Calculated properties

| formula | case | method | remark | result |
|---|---|---|---|---|
| bare amorphous InGaZnO4 | surface Zn atom (bonded to 4 O; 1.4 Å below the adsorbate-free surface's top heavy atom) beside reacted SiH2I2 (split into H2ISi (on O) and I (on Zn)), coverage 0.86 per nm² | HSE06 ΔSCF on r2SCAN+rVV10 geometries | its lab check passed, but had no case like this; one small patch, and a learned potential made the glass; its calibration, in a metal, may not carry over; other products may be lower | BE(Zn 2p3/2) relative to E_vac of the surface prior to adsorption (single-line experimental calibration) 1027.46 eV |
| bare wurtzite ZnO(10-10) | surface Zn atom (bonded to 3 O, and to N of the adsorbate; 0.1 Å above the adsorbate-free surface's top heavy atom; one of 3 alike) beside the adsorbed product of the step Hf(NMe2)3* → Hf(NMe2)2* + NMe2* (earlier: Hf(NMe2)4 dissociates at its bond to NMe2), coverage 0.75 per nm² | HSE06 ΔSCF on r2SCAN+rVV10 geometries | its lab check passed, but had no case like this; its calibration, in a metal, may not carry over; the product may have lower forms | BE(Zn 2p3/2) relative to E_vac of the surface prior to adsorption (single-line experimental calibration) 1026.48 eV |
| bare Mo(110) | Zn atom (bonded to 4 Mo of the surface) of the adsorbed product of the step ZnEt* → Zn* + Et* (earlier: ZnEt2 dissociates at its bond to Et), coverage 0.89 per nm² | RPBE ΔSCF on r2SCAN+rVV10 geometries | its lab check passed, but had no case like this; its calibration, in a metal, may not carry over; the product may have lower forms | Zn 2p3/2 BE (vs. E_F, one-point calibration to experiment) 1021.14 eV |